With r2SCAN+rVV10, we obtain for eta-Hf4NZn2 an incompressibility of 153 GPa.
With r2SCAN+rVV10, we obtain for tetradymite-type Sb2Te2Se in R-3m a crystal density of 6.15 g/cm^3, an energy relative to the most stable decomposition products of -11 meV per atom and a cohesive energy per atom of 2.84 eV/atom.
Calculations on NaPr3Te4 in Pm-3m, #221 with r2SCAN+rVV10 (remark: 4f moments left out) yield a net spin moment of 0.00 μ_B/atom.
Calculations on Ge3Mn2Rh in Cmmm, #65 with DFT (r2SCAN) yield an E_form of -0.20 eV/atom.
Calculations on As2CdK4 in R-3m, #166 with a fit to the RPA's screening (on r2SCAN's bands) yield a screening wave vector of 1.02 Å⁻¹.
With hybrid DFT (HSE06), we obtain for AsInTe3 in P21/c, #14 a calculated band gap E_g of 0.65 eV.
Calculations on CdCsLuTe3 in Cmcm, #63 with a fit to the RPA's screening (on r2SCAN's bands) yield a screening wave vector of 1.17 Å⁻¹.
With DFT (r2SCAN), we obtain for the (110) surface plane of Heusler AlPd2Sc a non-dissociative CH4 adsorption energy with the r2SCAN functional of -0.26 eV.
With DFT (r2SCAN), we obtain for Ge3Mo5 in I4/mcm, #140 (remark: −1.55 eV and −1.50 eV on other faces) a meta-GGA (r2SCAN) adsorption energy for *F of -1.241 eV.
Calculations on HgLu2Rh in P4/mmm, #123 with DFT (r2SCAN) yield a G of 31 GPa and an E-modulus of 85 GPa.
Calculations on IrLa2O6 in P212121, #19 with DFT (r2SCAN) yield an E_form of -2.46 eV/atom.
Calculations on MoO16Sn7 in P-1, #2 with DFT (r2SCAN) yield an E_form of -1.77 eV/atom.
With DFT (r2SCAN), we obtain for the (110) surface plane of AlLa3O6 in Cmc21, #36 (remark: on (110), O next to La, H to O) a dissociative adsorption energy of H2O (adjacent fragments) with the functional used in this run of -1.18 eV.
Calculations on the (100) surface of Cs2Mg3SnP4 in Cm with r2SCAN+rVV10 (remark: may be polar) yield a surface energy σ of 0.48 J/m².
In experiments on CsHf2O12P3 (R-3c), the density is 4.87 g/cm³ (single crystal, directly measured density). Calculations on NASICON-type CsHf2O12P3 with DFT (r2SCAN) yield a crystal density of 4.86 g/cm^3, an energy relative to the most stable decomposition products of -44 meV per atom and a cohesive energy per atom of 6.20 eV/atom.
Calculations on Ga2GeS in I-42d, #122 with derived from a search for surface states (r2SCAN) yield a semilocal E_g(surface)/E_g(bulk) of 96 %.
Calculations on C2Hf2Nb in C2/c, #15 with DFT (r2SCAN) yield an elongation of the crystal's equilibrium form of 1.07, a flatness of the crystal's equilibrium form of 1.005, a relative area of the most exposed facet family in the Wulff construction of 60 %, an area-averaged γ of the equilibrium crystal shape (ECS) of 2.12 J/m², an E_f of a 5 nm nanoparticle of -0.530 eV/atom and a sphericity Ψ of the equilibrium particle shape of 0.84.
Calculations on 12R-F6FeLiRb2 with r2SCAN+U (remark: the magnetic order is undecided) yield a net spin moment of 0.00 μ_B/atom.
Calculations on F48PrTi7Zn8 in R-3, #148 with DFT (r2SCAN) (remark: 4f moments left out; the magnetic order is undecided) yield a net spin moment of 0.02 μ_B/atom.
With HSE06+D3, we obtain for GaPSZn in R3m, #160 a volume of 19.9 A^3/atom.
Calculations on Fe4Ni5Zn in C2/m, #12 with DFT (r2SCAN) (remark: 53% if the elements aren't told apart) yield a relative area of the most exposed facet family in the Wulff construction of 30 %.
Calculations on Ni3P4Sc2 in Cmce, #64 with DFT (r2SCAN) yield an E_form of -0.89 eV/atom.
Calculations on the (10-12) surface plane of AlN2Ti3 MAX phase with DFT (r2SCAN) yield a surface energy σ of 2.06 J/m².
With DFT (r2SCAN), we obtain for the point defect H(i) in Hf2N3Ti in I4/mmm, #139 a single-atom hydrogen binding energy in the host of -1.66 eV, a ΔV on adding one H atom of 3.2 Å^3 and a ΔM_tot of the cell on adding one H atom of 0.00 μ_B.
Calculations on the (001) surface of TlY17Ir6O36 in P1 with DFT (r2SCAN) (remark: may be polar) yield a surface energy σ of 1.23 J/m².
Calculations on Bi4Cs2Se7 in P21/m, #11 with r2SCAN+rVV10 yield an E_form of -0.76 eV/atom.
Experimentally, SrZrO3 (Pnma) has a density of 5.458 g/cm³ (perovskite, from unit-cell volume). With DFT (r2SCAN), we obtain for orthorhombic strontium zirconate in Pnma, #62 a crystal density of 5.42 g/cm^3, an energy relative to the most stable decomposition products of -38 meV per atom and a cohesive energy per atom of 6.78 eV/atom.
Calculations on the point defect Na(Mg) in B9MgN in R-3m, #166 with r2SCAN, against HSE06's band edges yield an acceptor energy level E_A measured from the top of the valence band of 0.61 eV, a depth of the defect's deepest level from the nearer band edge of 0.61 eV and a defect-related photoluminescence (PL) peak energy of 1.42 eV.
Calculations on ScTi in Pbcm with DFT (r2SCAN) yield a maximum local moment m_max of 0.63 μ_B, a saturation magnetization of 0.00 T, an abs(P(E_F)) of 0.00 % and an E(lowest non-FM order) − E(FM) of -20 meV per magnetic atom.
Calculations on the (11-21) surface plane of N6Ta5 in P63/mcm, #193 with DFT (PBEsol) yield a surface energy σ of 2.48 J/m².
With hybrid DFT (HSE06), we obtain for magnesium zirconate in R3c, #161 a calculated smallest valence-to-conduction band separation at the same k-point of 6.45 eV and a calculated E_g^SOC of 6.43 eV.
Calculations on the (11-23) surface plane of ordered Hg0.2Cd0.8S in R3m, #160 with DFT (r2SCAN) yield a surface energy σ of 0.49 J/m².